DFT results

| Crystal | Case | Functional | Remark | Result |
|---|---|---|---|---|
| reaction Rh(EtCp)(chd)* → Rh(EtCp)* + chd* on Rh(111) | chd: 1,3-cyclohexadiene | RPBE//rev-vdW-DF2 | a much lower path may exist; DFT didn't follow the whole path; the reactant is unbound in this method, so this means little | energy barrier for the surface reaction from the adsorbed initial state 2.79 eV |
| reaction Cu(dmap)2* → Cu(dmap)* + dmap* on Al-terminated θ-CuAl2(001) | dmap: 1-dimethylamino-2-propoxide | r2SCAN+rVV10//rev-vdW-DF2 | the same calculation in rev-vdW-DF2 missed its lab check; the saddle has no imaginary mode on a rigid slab; the top lies below the separated reactants or products | energy barrier for the surface reaction from the adsorbed initial state -0.03 eV; apparent activation barrier, referenced to the gas-phase reactant -4.64 eV |
| the reaction CF2CO* → CFCO* + F* on Ru(0001) | - | optB88-vdW//rev-vdW-DF2 | the same calculation in rev-vdW-DF2 missed its lab check | energy barrier for the surface reaction from the adsorbed initial state 0.35 eV; apparent activation barrier, referenced to the gas-phase reactant -2.87 eV |
| splitting of adsorbed C2H4 into adsorbed CH2CH and one hydrogen adatom on the nitrogen-terminated (10-11) plane of epsilon-phase TaN | - | optB88-vdW//rev-vdW-DF2 | the same calculation in rev-vdW-DF2 missed its lab check | energy barrier for the surface reaction from the adsorbed initial state 0.74 eV; apparent activation barrier, referenced to the gas-phase reactant -1.31 eV |
| the reaction BC* → B* + C* on Mo(321) | - | optB88-vdW//rev-vdW-DF2 | the same calculation in rev-vdW-DF2 missed its lab check; only an estimate, as no saddle converged | energy barrier for the surface reaction from the adsorbed initial state 0.95 eV |
| SiHCl2* dissociation to SiCl2* and H* on Mo/Si-terminated t-MoSi2(110) | - | r2SCAN+rVV10//rev-vdW-DF2 | the same calculation in rev-vdW-DF2 missed its lab check | energy barrier for the surface reaction from the adsorbed initial state 0.26 eV |
| the reaction HF* → F* + H* on Al/Ni-terminated NiAl(110) | - | rev-vdW-DF2 | this method missed its lab check | energy barrier for the surface reaction from the adsorbed initial state 0.11 eV; apparent activation barrier, referenced to the gas-phase reactant -0.13 eV |
| SiCl2CH3* → SiClCH3* + Cl* on Si-terminated TiSi(210) (b < c < a) | - | RPBE//rev-vdW-DF2 | - | energy barrier for the surface reaction from the adsorbed initial state 0.12 eV |
| the reaction SiH2N(CH3)2* → N(CH3)2* + SiH2* on Si-terminated IrSi(011) (axes b < a < c) | - | optB88-vdW//rev-vdW-DF2 | the same calculation in rev-vdW-DF2 missed its lab check | energy barrier for the surface reaction from the adsorbed initial state 0.51 eV |
| CH3NC(ads) → CH2NC(ads) + H(ads) on CoAl(110) with mixed Al/Co termination | - | r2SCAN+rVV10//rev-vdW-DF2 | the same calculation in rev-vdW-DF2 missed its lab check; the slab's lower magnetic state isn't used | energy barrier for the surface reaction from the adsorbed initial state 1.17 eV |
| Al(N(CH3)2)(Cp)* decomposition to Al(Cp)* and N(CH3)2* on IrAl(110) (Al/Ir-terminated) | - | optB88-vdW//rev-vdW-DF2 | the same calculation in rev-vdW-DF2 missed its lab check; the barrier may be far too high, as the path may not begin at the reactant's lowest pose | energy barrier for the surface reaction from the adsorbed initial state 0.93 eV |
| H2O* → OH* + H* on C49 TiSi2(021) (Si-terminated, a < c < b setting) | - | optB88-vdW//rev-vdW-DF2 | the same calculation in rev-vdW-DF2 missed its lab check; the surface itself rearranges | energy barrier for the surface reaction from the adsorbed initial state 0.14 eV; apparent activation barrier, referenced to the gas-phase reactant -0.26 eV |
| the reaction NH* → H* + N* on Ni-terminated δ-Ni2Si(100) (axes b < a < c) | - | RPBE//rev-vdW-DF2 | - | energy barrier for the surface reaction from the adsorbed initial state 1.63 eV |
| COH(ads) → CO(ads) + H(ads) on RhAl(110) with mixed Al/Rh termination | - | optB88-vdW//rev-vdW-DF2 | the same calculation in rev-vdW-DF2 missed its lab check | energy barrier for the surface reaction from the adsorbed initial state 0.85 eV |
| AlBrI* → AlI* + Br* on the Al-terminated Al3Ta(110) surface | - | optB88-vdW//rev-vdW-DF2 | the same calculation in rev-vdW-DF2 missed its lab check | energy barrier for the surface reaction from the adsorbed initial state 0.41 eV |
| reaction Mo((CH3)3CN)2(HN(CH3)2)(NH2)* → Mo((CH3)3CN)2(NH2)* + HN(CH3)2* on Mo/N-terminated β-Mo2N(001) | - | optB88-vdW//rev-vdW-DF2 | the same calculation in rev-vdW-DF2 missed its lab check; the program warned about an electronic state; the barrier may be too low, as DFT didn't follow the whole path | energy barrier for the surface reaction from the adsorbed initial state 0.30 eV |
| AlClI* → AlI* + Cl* on the Al-terminated Al3Ti(110) surface | - | r2SCAN+rVV10//rev-vdW-DF2 | the same calculation in rev-vdW-DF2 missed its lab check | energy barrier for the surface reaction from the adsorbed initial state 0.45 eV |
| the reaction Ir(EtCp)(chd)* → Ir(EtCp)* + chd* on Ir(111) | chd: 1,3-cyclohexadiene | r2SCAN+rVV10//rev-vdW-DF2 | the same calculation in rev-vdW-DF2 missed its lab check; the path may rise further; only an estimate, as no saddle converged | energy barrier for the surface reaction from the adsorbed initial state 0.66 eV; apparent activation barrier, referenced to the gas-phase reactant -1.05 eV |
| the reaction cyclo[CH2CH2CH2CH2CH2]* → cyclo[CH2CH2CH2CH2CH]* + H* on Si-terminated NiSi2(111) | - | RPBE//rev-vdW-DF2 | the reactant is unbound in this method, so this means little | energy barrier for the surface reaction from the adsorbed initial state 1.69 eV |